With LDA, we obtain for tetragonal Rh2CoBi in I4/mmm, No. 139 (ferromagnetic alignment) a calculated band gap of 0.00 eV. With r2SCAN, we obtain for PtCd3 in I4/mmm a density of states within about 0.2 eV of the Fermi level of 0.280 states/eV per atom, a mean Fermi velocity of 10.57 10⁵ m/s, a shear modulus (Hill average) of 31.13 GPa, a Young's modulus (Hill average) of 85.32 GPa, an elastic constant C11 of 131.8 GPa and an elastic constant C12 of 108.4 GPa. Calculations on brannerite-type ZnV2O6 in C2/m, No. 12 ((010) plane strained biaxially by +3%) with r2SCAN (remark: doubtful) yield a hole mass (harmonic mean over directions) of 1.500 m_e and a mean in-plane stress, positive in tension of 1.865 GPa. With r2SCAN, we obtain for Ti2VSi3 in Amm2 (-1% biaxial strain in the (010) plane) a volume of 13.7 Å³/atom.